Computed values

- InLaCa in P6₃/mmc: r2SCAN meta-GGA interband ε2 (0.5 eV) 26, interband ε2 (0.75 eV) 22, interband ε2 (1 eV) 25, interband ε2 (1.25 eV) 37, interband ε2 (1.5 eV) 28, interband ε2 (2 eV) 21
- RhNiMg₂ in P4/mmm: r2SCAN meta-GGA absorption of a small sphere in water (400 to 700 nm) 25 μm²/μm³, absorption of a small sphere in water (700 to 1350 nm) 4.8 μm²/μm³
- skutterudite Fe₄EuP₁₂: r2SCAN meta-GGA colour CIELAB (L*) 72, colour CIELAB (a*) -1, colour CIELAB (b*) -3, colour CIELAB (C*) 3
- AlNi₁₄Sb in P4/mmm: r2SCAN meta-GGA volume 11.2 Å³ per atom
- BiNaCs in P1̄: r2SCAN+rVV10 hole mass (at 9° from [1−10]) 0.63 m_e, hole mass (at 12° from the normal to the ab plane) 2.5 m_e, hole mass (at 8° from [110]) 3.9 m_e
- Co₅V in Cmmm: r2SCAN meta-GGA reflectance (450 nm) 59 %, reflectance (550 nm) 59 %, reflectance (633 nm) 61 %, reflectance (650 nm) 61 %
- Al₃Pd₂Rh in P4/mmm: r2SCAN meta-GGA interband ε2 (3 eV) 6.7, interband ε2 (5 eV) 5.3
- Ca2LaCu2Ge2 in R-3m: r2SCAN+rVV10 plasma frequency 2.77 eV, rms Fermi velocity 3.52 ×10⁵ m/s, resistivity times mean free path 24.1 ×10⁻¹⁶ Ω m², lowest plasma frequency 2.49 eV, highest plasma frequency 2.89 eV, resistivity times mean free path along best axis 22.3 ×10⁻¹⁶ Ω m²
- AuNi₃Si₆ in R3̄m: r2SCAN meta-GGA states at the Fermi level per eV per atom of its element (Ni 3d) 0.11, states at the Fermi level per eV per atom of its element (Au 5d) 0.077, states at the Fermi level per eV per atom of its element (Si 3p) 0.12
- InCs₂P in Amm2: r2SCAN+rVV10 electron density of states mass 2.1 m_e, effective density of conduction states at 300 K 7.5e+19 per cm³, distance to the next conduction band 1.03 eV, hole mass 1.9 m_e, hole density of states mass 4.3 m_e, effective density of valence states at 300 K 2.2e+20 per cm³
- SnNiF₄ in C2/c: r2SCAN+U mean electron mass 1.20 electron masses
- In₅ZrMg₂ in I4/mmm: r2SCAN meta-GGA plasma frequency 6.20 eV, rms Fermi velocity 8.59 ×10⁵ m/s, resistivity times mean free path 11.6 ×10⁻¹⁶ Ω m², lowest plasma frequency 5.81 eV, highest plasma frequency 6.38 eV, resistivity times mean free path along best axis 11.0 ×10⁻¹⁶ Ω m²
- GaPt₃BaSi in Cmcm: r2SCAN meta-GGA energy of formation -0.85 eV per atom
- Pa₂Li₃NaS₆ in C2/m: r2SCAN meta-GGA calculated band gap 0.00 eV
- YbAuZn in Pnma: r2SCAN meta-GGA bulk modulus 78 GPa
- ThNa₂K₂O₄ in C2/m: r2SCAN meta-GGA hole mass (at 10° from the normal to the ab plane) 2.7 m_e, hole mass (along b) 34 m_e